Simulation summary

## amorphous InGaZnO4 surface with OH at an areal density of 6.9 nm⁻², In atom (bonded to 2 O of the surface) of intact adsorbed InCp, surface coverage 0.86 nm⁻²
PBEsol ΔSCF on r²SCAN+rVV10 geometries results
remark: not checked against measurements; one small patch, and a learned potential made the glass; the surface is metastable, as it has a lower form; partly dissociated, with a bond stretched by over 18%
core-level In 3d5/2 binding-energy shift (relative to In bonded to 5 C in gaseous InCp): -1.19 eV

## AlH2(Me-amd) adsorbed on the Rh(111) surface, Me-amd: N,N'-dimethylacetamidinate
rev-vdW-DF2 results
remark: a bond is so stretched that an adsorbate may be little more than its pieces; some starts fell apart, so it may be short-lived
zero-point energy change on adsorption: -0.01 eV
net Bader charge on the adsorbate: 1.00 e
work function change on adsorption (one adsorbate per 1.01 nm²): -1.73 eV
highest harmonic wavenumber of the adsorbate: 3058 cm-1

## second intermediate in the aqueous cleavage of the Si-N bond of Si(NH2)3-NHSiH3 (a cluster model of silicon nitride) by HF with HCl, 3 further explicit waters, etchant at 1 mol/L, its parts already together, associative path; at this point: adduct
B3LYP-D4/C-PCM results
Si-N distance (bond to the leaving group): 1.779 Å

## sapphire (aluminium oxide), Si substituting for O (Si_O)
DD-RSH-CAM results
remark: a charge may not be stable; the host's gap may be too wide
transition level above valence band (+3/+2): 6.01 eV
transition level below conduction band (+3/+2): 3.97 eV
transition level above valence band (+2/+1): 6.11 eV
transition level below conduction band (+2/+1): 3.87 eV
transition level above valence band (+1/0): 6.18 eV
transition level below conduction band (+1/0): 3.80 eV